Computed values

Within HSE06, Mg$_2$Cd$_2$SeTe$_3$ (No. 160) is found to have a calculated largest energy gap near the Fermi level of 1.575 eV and a calculated energy gap between occupied and unoccupied states of 1.575 eV.

Neutral Hg$_{Zn}$ (site 3 of 4) in Cd$_3$HgZn$_4$S$_8$ (No. 6) (32-atom cell) was studied in HISS, where its calculated largest energy gap near the Fermi level equals 2.383 eV and its calculated energy gap between occupied and unoccupied states equals 2.383 eV.

Neutral O$_{i}$ in CrZnSF$_5$ (No. 1) (32-atom cell) was studied in HSE06, where its calculated largest energy gap near the Fermi level equals 2.307 eV, its calculated energy gap between occupied and unoccupied states equals 2.307 eV, its total magnetization of the cell equals 12 Bohr magnetons and its highest spin moment of any atom equals 2.572 Bohr magnetons.

Within HSE06, a neutral Te vacancy (next to 2 In) in In2Ga2STe5 (Cm) (30-atom cell) is found to have a calculated largest energy gap near the Fermi level of 0.636 eV and a calculated energy gap between occupied and unoccupied states of 0.636 eV.